Relaxed structures from a DFT study of the etch step CH2F2(g) → CH2F (on 1 O and 1 Zr) + F (on 2 Zr), with the surface's Zr-O parted (CH2F2 breaking its C-F bond) on bare monoclinic ZrO2(001)

They can include metastable forms and reference structures, such as a clean host or a free molecule. Learned potentials proposed many of the starting structures, and made any amorphous part.

A slab (CF2H2O64Zr32), relaxed in r2SCAN+rVV10 with the first 24 atoms held:
101
Lattice="10.2553 0 0 0 10.4642 0 0 0 25" pbc="T T F"
O 4.068 3.734 6
O 9.196 3.734 6
O 4.068 8.966 6
O 9.196 8.966 6
O 1.314 1.067 6.239
O 6.441 1.067 6.239
O 1.314 6.299 6.239
O 6.441 6.299 6.239
Zr 2.827 5.001 6.896
Zr 7.954 5.001 6.896
Zr 2.827 10.233 6.896
Zr 7.954 10.233 6.896
Zr 0.121 2.426 7.085
Zr 5.249 2.426 7.085
Zr 0.121 7.658 7.085
Zr 5.249 7.658 7.085
O 1.55 3.726 7.686
O 6.678 3.726 7.686
O 1.55 8.959 7.686
O 6.678 8.959 7.686
O 3.697 1.302 7.989
O 8.825 1.302 7.989
O 3.697 6.534 7.989
O 8.825 6.534 7.989
O 3.952 3.991 8.613
O 9.083 3.99 8.609
O 3.953 9.221 8.612
O 9.081 9.223 8.612
O 0.93 1.583 8.968
O 6.058 1.583 8.97
O 0.931 6.814 8.97
O 6.056 6.818 8.971
Zr 2.489 2.839 9.504
Zr 7.62 2.839 9.502
Zr 2.489 8.073 9.506
Zr 7.618 8.073 9.503
Zr 4.813 0.234 9.81
Zr 9.937 0.239 9.811
Zr 4.809 5.469 9.811
Zr 9.939 5.467 9.811
O 1.228 4.18 10.344
O 6.364 4.192 10.329
O 1.23 9.419 10.337
O 6.361 9.417 10.339
O 3.272 1.328 10.73
O 8.399 1.331 10.732
O 3.267 6.56 10.738
O 8.399 6.563 10.733
O 3.614 3.898 11.244
O 8.75 3.901 11.239
O 3.613 9.126 11.247
O 8.742 9.132 11.246
O 5.651 1.038 11.647
O 0.53 1.055 11.644
O 0.525 6.28 11.647
O 5.647 6.273 11.653
Zr 2.082 4.999 12.17
Zr 7.206 4.992 12.162
Zr 2.08 10.232 12.165
Zr 7.205 10.228 12.171
Zr 4.396 2.392 12.475
Zr 9.535 2.406 12.482
Zr 4.39 7.62 12.489
Zr 9.519 7.626 12.476
O 5.972 3.628 12.985
O 0.837 3.664 13.034
O 0.816 8.895 13.008
O 5.951 8.882 13.012
O 2.929 1.247 13.366
O 8.067 1.248 13.366
O 2.923 6.469 13.383
O 8.046 6.48 13.369
O 3.206 3.93 13.986
O 8.329 3.931 13.96
O 3.186 9.164 13.972
O 8.312 9.168 13.986
O 0.213 1.535 14.312
O 5.321 1.521 14.308
O 0.192 6.749 14.303
O 5.311 6.754 14.322
Zr 1.645 2.832 14.92
Zr 6.781 2.805 14.873
Zr 6.752 8.048 14.896
Zr 1.623 8.059 14.885
Zr 4.047 0.228 15.076
Zr 9.19 0.241 15.074
Zr 4.042 5.457 15.113
Zr 9.156 5.476 15.072
O 5.643 4.203 15.694
O 0.433 9.406 15.748
O 5.561 9.405 15.743
O 0.392 4.172 15.763
O 2.767 1.442 15.979
O 7.954 1.498 15.982
O 7.938 6.748 15.987
O 2.804 6.79 15.987
F 3.013 4.133 16.839
H 1.758 5.498 17.639
C 2.286 4.613 17.979
H 1.679 3.771 18.302
F 3.213 4.919 18.89

A slab (CF2H2O64Zr32), relaxed in r2SCAN+rVV10 with the first 24 atoms held:
101
Lattice="10.2553 0 0 0 10.4642 0 0 0 25" pbc="T T F"
O 4.068 3.734 6
O 9.196 3.734 6
O 4.068 8.966 6
O 9.196 8.966 6
O 1.314 1.067 6.239
O 6.441 1.067 6.239
O 1.314 6.299 6.239
O 6.441 6.299 6.239
Zr 2.827 5.001 6.896
Zr 7.954 5.001 6.896
Zr 2.827 10.233 6.896
Zr 7.954 10.233 6.896
Zr 0.121 2.426 7.085
Zr 5.249 2.426 7.085
Zr 0.121 7.658 7.085
Zr 5.249 7.658 7.085
O 1.55 3.726 7.686
O 6.678 3.726 7.686
O 1.55 8.959 7.686
O 6.678 8.959 7.686
O 3.697 1.302 7.989
O 8.825 1.302 7.989
O 3.697 6.534 7.989
O 8.825 6.534 7.989
O 3.953 3.989 8.611
O 9.08 3.991 8.613
O 3.952 9.223 8.612
O 9.082 9.222 8.611
O 0.931 1.581 8.97
O 6.057 1.584 8.97
O 0.931 6.814 8.968
O 6.058 6.816 8.969
Zr 2.49 2.84 9.505
Zr 7.617 2.841 9.504
Zr 2.49 8.071 9.503
Zr 7.619 8.072 9.504
Zr 4.81 0.237 9.811
Zr 9.939 0.235 9.811
Zr 4.813 5.466 9.809
Zr 9.937 5.47 9.81
O 1.229 4.185 10.337
O 6.36 4.185 10.341
O 1.227 9.411 10.343
O 6.363 9.422 10.335
O 3.269 1.328 10.736
O 8.4 1.332 10.733
O 3.272 6.56 10.729
O 8.4 6.564 10.732
O 3.614 3.894 11.243
O 8.74 3.901 11.247
O 3.615 9.13 11.244
O 8.748 9.134 11.245
O 0.525 1.046 11.649
O 5.652 1.048 11.647
O 0.53 6.285 11.644
O 5.654 6.277 11.644
Zr 2.08 4.999 12.163
Zr 7.205 4.998 12.173
Zr 2.08 10.226 12.17
Zr 7.206 10.23 12.166
Zr 4.39 2.388 12.485
Zr 9.522 2.396 12.476
Zr 4.396 7.626 12.476
Zr 9.538 7.636 12.482
O 0.815 3.666 13.01
O 5.946 3.654 13.013
O 0.841 8.885 13.03
O 5.962 8.878 12.998
O 2.927 1.231 13.378
O 8.047 1.257 13.371
O 2.936 6.474 13.365
O 8.069 6.484 13.367
O 3.185 3.925 13.962
O 8.311 3.94 13.987
O 3.198 9.161 13.987
O 8.324 9.173 13.967
O 0.193 1.524 14.304
O 5.32 1.507 14.315
O 5.334 6.749 14.3
O 0.215 6.764 14.318
Zr 1.617 2.835 14.893
Zr 6.76 2.803 14.891
Zr 6.778 8.046 14.875
Zr 1.646 8.064 14.928
Zr 4.023 0.239 15.107
Zr 9.169 0.243 15.08
Zr 4.067 5.443 15.057
Zr 9.182 5.479 15.08
O 0.425 4.187 15.749
O 5.57 4.167 15.743
O 0.396 9.4 15.734
O 5.619 9.413 15.735
O 7.931 1.509 15.991
O 2.828 1.587 15.97
O 2.822 6.679 15.985
O 7.939 6.74 15.985
F 3.037 9.384 16.876
H 4.112 7.818 17.552
C 3.749 8.759 17.951
H 4.504 9.477 18.264
F 2.843 8.558 18.908

A slab (CF2H2O64Zr32), relaxed in r2SCAN+rVV10 with the first 24 atoms held:
101
Lattice="10.2553 0 0 0 10.4642 0 0 0 25" pbc="T T F"
O 4.068 3.734 6
O 9.196 3.734 6
O 4.068 8.966 6
O 9.196 8.966 6
O 1.314 1.067 6.239
O 6.441 1.067 6.239
O 1.314 6.299 6.239
O 6.441 6.299 6.239
Zr 2.827 5.001 6.896
Zr 7.954 5.001 6.896
Zr 2.827 10.233 6.896
Zr 7.954 10.233 6.896
Zr 0.121 2.426 7.085
Zr 5.249 2.426 7.085
Zr 0.121 7.658 7.085
Zr 5.249 7.658 7.085
O 1.55 3.726 7.686
O 6.678 3.726 7.686
O 1.55 8.959 7.686
O 6.678 8.959 7.686
O 3.697 1.302 7.989
O 8.825 1.302 7.989
O 3.697 6.534 7.989
O 8.825 6.534 7.989
O 3.951 3.991 8.615
O 9.079 3.989 8.614
O 3.955 9.222 8.612
O 9.078 9.22 8.617
O 0.933 1.581 8.964
O 6.059 1.584 8.967
O 0.934 6.812 8.966
O 6.058 6.816 8.968
Zr 2.487 2.841 9.505
Zr 7.613 2.844 9.507
Zr 2.491 8.072 9.503
Zr 7.612 8.076 9.51
Zr 4.813 0.237 9.811
Zr 9.939 0.238 9.806
Zr 4.809 5.473 9.811
Zr 9.937 5.47 9.807
O 1.223 4.179 10.344
O 6.354 4.188 10.343
O 1.231 9.417 10.335
O 6.361 9.422 10.346
O 3.276 1.335 10.732
O 8.402 1.334 10.732
O 3.275 6.569 10.733
O 8.403 6.568 10.733
O 3.619 9.137 11.246
O 3.606 3.905 11.252
O 8.736 3.904 11.252
O 8.741 9.139 11.263
O 0.532 1.05 11.632
O 5.659 1.056 11.641
O 0.528 6.28 11.637
O 5.662 6.292 11.638
Zr 2.067 4.992 12.176
Zr 7.202 5.004 12.174
Zr 2.076 10.227 12.166
Zr 7.211 10.243 12.184
Zr 4.39 2.393 12.475
Zr 9.524 2.389 12.47
Zr 4.404 7.632 12.479
Zr 9.529 7.626 12.476
O 0.823 3.647 13.023
O 5.937 3.67 13.012
O 0.844 8.866 13.001
O 5.97 8.889 13.02
O 2.926 1.239 13.369
O 8.062 1.26 13.374
O 2.94 6.47 13.366
O 8.056 6.493 13.373
O 3.18 3.918 14.002
O 8.308 3.944 13.992
O 3.209 9.149 13.977
O 8.334 9.19 14.037
O 0.208 1.493 14.274
O 5.327 1.512 14.282
O 0.215 6.719 14.282
O 5.341 6.746 14.297
Zr 1.628 2.792 14.905
Zr 6.75 2.817 14.888
Zr 1.657 8.011 14.874
Zr 6.779 8.044 14.899
Zr 4.072 0.219 15.071
Zr 9.2 0.263 15.142
Zr 4.067 5.458 15.077
Zr 9.187 5.463 15.085
O 0.446 4.159 15.744
O 0.478 9.352 15.736
O 5.566 9.393 15.747
O 5.557 4.168 15.754
O 2.827 1.47 15.995
O 7.866 1.495 15.967
O 2.828 6.717 15.986
O 7.953 6.731 15.988
F 0.091 1.31 17.1
H 1.403 10.358 17.653
C 0.854 0.707 18.116
H 1.458 1.5 18.553
F 10.229 0.231 19.015
